Computed values

MgTaSbO6 (P321) was studied in r2SCAN+rVV10, where its net magnetization equals 0.00 Bohr magnetons per atom.

Within r2SCAN meta-GGA, TiW2Fe (Fm-3m) is found to have a shear elastic modulus of 69 GPa and a Young's modulus of 186 GPa.

Within diffusion Monte Carlo on cohesion (with LDA's fixed nodes, against r2SCAN), Al5C3N (P63mc) is found to have a ΔE_coh (DMC − DFT) of -0.02 eV/atom.

Within r2SCAN meta-GGA, Zr2CuSi (Pnma) (no spin) is found to have a calculated VBM–CBM gap of 0.00 eV.

Be2(BO3)(NO3) (P1) was studied in r2SCAN meta-GGA, where its shear elastic modulus equals 35 GPa and its Young's modulus equals 91 GPa.

HfNbFe3Rh (P4mm) was studied in r2SCAN meta-GGA (remark: the magnetic order is undecided), where its maximum local magnetic moment equals 2.83 Bohr magnetons, its magnetic polarization J equals 0.00 T, its Fermi-level spin polarization magnitude equals 0.00 % and its energy of the lowest non-ferromagnetic order relative to the ferromagnetic state equals -2 meV per magnetic atom.

Tl2CuF6 (I-4m2) was studied in HSE06 hybrid DFT, where its calculated minimum direct energy gap equals 3.76 eV, its ρ_calc equals 6.23 g/cm3 and its formation energy ΔE_cp relative to the most competing phases equals 47 meV atom⁻¹.

Within r2SCAN meta-GGA, the (112) surface of BaHgO2 (I4/mcm) is found to have a surface energy γ of 0.40 J/m².

LaFe2Si2 (I4/mmm) (double counting: fixed, bands: r2scan, kelvin: 600) was studied in r2SCAN+DMFT at 600 K with a fixed double counting, paramagnetic, where its band gap of the paramagnetic state from DMFT equals 0.0 eV, its correlation-induced mass enhancement calculated with DMFT equals 1.30, its γ per formula unit (DMFT) equals 9.0 mJ/(mol K²), its maximum single-axis long-lived local moment of the paramagnetic phase from DMFT equals 0.21 Bohr magnetons and its maximum root-mean-square z component of the instantaneous local moment in DMFT equals 1.66 Bohr magnetons.

YCo3Si (R-3m) was studied in r2SCAN meta-GGA, where its net magnetization equals 0.15 Bohr magnetons per atom.

WSe5 (P2_1) was studied in r2SCAN+rVV10, where its calculated minimum direct energy gap equals 1.43 eV.

SrNiC (Cm) was studied in r2SCAN meta-GGA (remark: the magnetic order is undecided), where its maximum local magnetic moment equals 0.17 Bohr magnetons, its magnetic polarization J equals 0.00 T, its Fermi-level spin polarization magnitude equals 0.00 % and its energy of the lowest non-ferromagnetic order relative to the ferromagnetic state equals -1 meV per magnetic atom.

In2MoO3 (P3) was studied in r2SCAN meta-GGA, where its ρ_calc equals 6.21 g/cm3, its formation energy ΔE_cp relative to the most competing phases equals 93 meV atom⁻¹, its cohesive energy equals 4.64 eV/atom and its electronic DOS g(E_F) equals 0.22 per eV per atom.

Within r2SCAN meta-GGA, TaCrC (P4/nmm) (spin-unpolarized) is found to have a formation energy of -0.27 eV/atom.

Within r2SCAN meta-GGA, CoAl2Si (C2/m) is found to have a V/N of 13.3 Å³/atom.

Within r2SCAN meta-GGA, the (10-17) surface of KNbTe2 (R-3m) is found to have a surface energy γ of 0.18 J/m².

Within r2SCAN+rVV10, the (100) SiNBr surface (Pbca) is found to have an ionization energy of 6.85 eV.

Mo3O5 (P-1) was studied in r2SCAN+U, where its ρ_calc equals 6.42 g/cm3 and its formation energy ΔE_cp relative to the most competing phases equals 64 meV atom⁻¹.

Within r2SCAN meta-GGA, Al6B (Cmcm) is found to have a formation energy of 0.08 eV/atom.

Within r2SCAN meta-GGA, NiCrO4 (Cmcm) is found to have a calculated VBM–CBM gap of 1.66 eV.

Within r2SCAN meta-GGA, BaBe3O4 (P-62c) is found to have a formation energy of -2.94 eV/atom.

Fe2TaSi (Fm-3m) was studied in r2SCAN+rVV10, where its V/N equals 12.3 Å³/atom.

Within r2SCAN+rVV10, IrP2O5 (Cmcm) is found to have a net magnetization of 0.00 Bohr magnetons per atom.

BeNiCr2O5 (Pbam) was studied in r2SCAN meta-GGA, where its formation energy equals -2.25 eV/atom.

WSi3 (Pbcm) was studied in r2SCAN meta-GGA, where its net magnetization equals 0.00 Bohr magnetons per atom.

Within r2SCAN+rVV10, Cs3RbCaCr3Br6Cl6 (R-3) is found to have a maximum local magnetic moment of 3.53 Bohr magnetons, a magnetic polarization J of 0.24 T and an energy of the lowest non-ferromagnetic order relative to the ferromagnetic state of 43 meV per magnetic atom.

Within r2SCAN meta-GGA, the (001) OsSb2O6 surface (P-1) is found to have a surface energy γ of 0.61 J/m².

Cu5AlO3S (P-1) was studied in r2SCAN+rVV10, where its V/N equals 11.9 Å³/atom.

Within r2SCAN+rVV10, Hg2Te (P-4m2) is found to have a V/N of 31.1 Å³/atom.

WNiRu (Cmcm) was studied in r2SCAN meta-GGA, where its ρ_calc equals 14.12 g/cm3, its cohesive energy equals 6.23 eV/atom and its electronic DOS g(E_F) equals 0.447 per eV per atom.

Within r2SCAN+rVV10, RuWO6 (P2) is found to have a ρ_calc of 6.59 g/cm3, a formation energy ΔE_cp relative to the most competing phases of 62 meV atom⁻¹ and a cohesive energy of 5.60 eV/atom.

Within r2SCAN+U, LiYVO4 (Pnma) is found to have a bulk modulus B of 83 GPa.